Computed values

1. Zn₅Hg₃S₅Se₃ [P3m1], Br atom occupying a Se lattice site (BrSe) (next to 4 Hg), 1 in 9: PBEsol substitutional energy 0.12 eV
2. Al₅Cu₃NiCo [P4mm], Zn atom occupying an Al lattice site (ZnAl) (site 5 of 5), 1 in 20: r2SCAN substitutional energy 0.44 eV
3. Co₄Mg₃Si₄ [I4̄3m], Zn atom occupying a Mg lattice site (ZnMg), 1 in 12: MS-B86bl (remark: doubtful: it includes the strain energy of another functional's geometry) substitutional energy 0.75 eV
4. Hf3Ta2S3Se7 [P3m1], Cl substituting for Se (site 4 of 7), 1 in 21: r2SCAN+D3(BJ) substitutional energy -0.58 eV
5. CaSi₂O₅ [P1̄], vanadium atom occupying a Si lattice site (site 5 of 5), 1 in 8: HSE06 substitutional energy 1.52 eV
6. HgSn₂Pb₃Te₆ [Pm], Bi atom occupying a Pb lattice site (BiPb) (site 2 of 3), 1 in 6: MACE-MPA-0 (machine-learned potential) substitutional energy 0.19 eV
7. GaScN₂ [P3m1], Sn atom occupying a Ga lattice site (SnGa), 1 in 9: r2SCAN substitutional energy 2.26 eV
8. CdCu₂Yb₅ [Fmmm], Ta atom occupying an Yb lattice site (TaYb) (3-fold site), 1 in 20: PBEsol (remark: doubtful) substitutional energy 2.53 eV
9. Fe2Co3Ni4 [C2/m], Pd substituting for Ni (next to 5 Co, 2 Fe and 5 Ni), 1 in 16: MACE-MPA-0 (machine-learned potential) substitutional energy 0.30 eV
10. IrLuBa₂O₆ [Fm3̄m], Pb atom occupying an Ir lattice site (PbIr), 1 in 4: MACE-MPA-0 (machine-learned potential) substitutional energy 0.39 eV
11. β-Al2TiO5 [Cmcm], Se substituting for O (next to 2 Al and 1 Ti), 1 in 30: HSE06 substitutional energy 5.74 eV
12. RbAuTe [P63/mmc], K substituting for Rb, 1 in 8: rSCAN (remark: doubtful: it includes the strain energy of another functional's geometry) substitutional energy 0.03 eV
13. Zn₂CaP₂ [P3̄m1], Ge atom occupying a P lattice site (GeP), 1 in 12: PBEsol substitutional energy 1.54 eV
14. alpha-iron disilicide, Ge atom occupying a Si lattice site (GeSi), 1 in 16: r2SCAN-L (remark: doubtful: it includes the strain energy of another functional's geometry) substitutional energy 0.65 eV
15. GaAu₂Sr [P6₃/mmc], Ag atom occupying an Au lattice site (AgAu), 1 in 16: HSE06 substitutional energy 0.53 eV
16. Ni₂PdIrSi₂ [P4mm], Al atom occupying a Si lattice site (AlSi) (next to 1 Ir, 4 Ni and 4 Pd), 1 in 8: PBEsol substitutional energy 0.62 eV
17. PdSi₃P₄ [I4̄2m], Bi atom occupying a Si lattice site (BiSi) (site 2 of 2), 1 in 12: MS2 (remark: doubtful: it includes the strain energy of another functional's geometry) substitutional energy 2.10 eV
18. CrTaN [P31m], C atom occupying a N lattice site (CN) (site 2 of 2), 1 in 9: HSE06 substitutional energy 0.79 eV
19. Au₄GeSb₃ [Pm3̄m], In atom occupying an Au lattice site (InAu) (next to 6 Sb), 1 in 16: r2SCAN substitutional energy 0.03 eV
20. 2H-tungsten(IV) selenide, Sn atom occupying a Se lattice site (SnSe), 1 in 16: PET-MAD-S 1.6+D3(BJ) (machine-learned potential) substitutional energy 2.65 eV
21. CrF5 [Pbcm], Ta substituting for Cr, 1 in 4: r2SCAN (remark: doubtful: it includes the strain energy of another functional's geometry) substitutional energy -6.26 eV
22. Cu2HgSiS4 [Pmn21], Te substituting for Si, 1 in 4: r2SCAN substitutional energy 3.64 eV
23. Lu2Si2O7 [C2/m], Rh substituting for Lu, 1 in 6: SevenNet-l3i5 (machine-learned potential) substitutional energy 9.20 eV
24. Cd₄S₃Te [Cm], Br atom occupying a Te lattice site (BrTe), 1 in 4: SevenNet-l3i5 (machine-learned potential) substitutional energy -0.67 eV